DFT results

At the optPBE-vdW level, the neutral H interstitial in hexagonal TaWV$_2$S$_8$ (P-6m2, #187) (36-atom supercell) shows a density of electronic states g(E) within roughly 0.4 eV on either side of the Fermi level of 0.415 states/eV per atom, a spin polarization near the Fermi level of -19.62 %, a net spin magnetisation per cell of 4.117 μB and a max. atomic spin moment m$_s$ of 0.854 μB.

According to GGA-PBEsol, the (100) surface of AlSb (P42/mnm) (11.2 Å film) has an electron affinity (EA) of 4.68 eV. Experimentally, AlSb (zincblende, F-43m) has an electron affinity of 3.6 eV (300 K).

At the HSE03 level, monoclinic LuWO$_4$(010) (P2/c, #13) (11.0 Å thin film) (remark: doubtful) shows a calculated energy gap of 0.22 eV.

According to GGA-PBEsol, hexagonal Hf$_5$In (P-62m, #189) has a density of electronic states g(E) within roughly 0.2 eV on either side of the Fermi level of 0.714 states/eV per atom, an isotropic shear modulus μ (Hill approximation) of 59.93 GPa, a Hill Young's modulus E$_H$ of 152.9 GPa, a second-order elastic constant C$_{11}$ of 192.0 GPa, a second-order elastic constant C$_{12}$ of 64.75 GPa and a second-order elastic constant C$_{13}$ of 76.77 GPa.

According to r²SCAN, the (11-20) surface of CaSn2 (R-3m) (4.4 Å film) has an average nearest-neighbour interatomic distance of 2.912 Å, a film thickness measured between the outermost atomic centers of 2.032 Å and a shortest nearest-neighbor distance of 2.785 Å.

According to HSE, orthorhombic Ag$_5$Cu$_4$ (Fmm2, #42) (remark: doubtful: it includes the strain energy of another functional's geometry) has a heat of formation of 0.07 eV/atom.

At the BEEF-vdW level, Bi substituting for Sn in monoclinic Sn$_2$ZrF$_8$ (C2/m, #12) (sublattice concentration 1/6) shows a net spin magnetisation per cell of 1 μB.

According to PBEsol0, K2NiF4-type Ca$_2$GeO$_4$ (I4/mmm, #139) has a calculated energy gap of 5.76 eV.